First-principles data

transition-state theory on optB88-vdW//r2SCAN+rVV10 gives bis(acetylacetonato)dicarbonylruthenium adsorbed on a full inhibitor layer of (dimethylamino)trimethylsilane (bound by SiMe3(NMe2) → SiC5H14N* + ½ H2; 1.9 per nm²), less one molecule per cell, on bare Ru(0001) (1.57 nm² cell, gas at 10 Pa) (remark: not checked against measurements; with estimated vibrations) a log10(equilibrium coverage) of the molecularly adsorbed species at 250 °C, as a fraction of sites and with reactions neglected of 0.0. B3LYP-D4/C-PCM with no outer waters gives the dication [Zn(N2H4)(H2O)5]²⁺ in water (octahedral, singlet, ligand bound by 1 amine N; ligand, in any protonation state: hydrazine) an O–H bond length of the H with the most positive partial charge of 0.972 angstrom, a vibrational zero-point energy of 470.9 kJ mol⁻¹ and a coordination number of zinc of 6.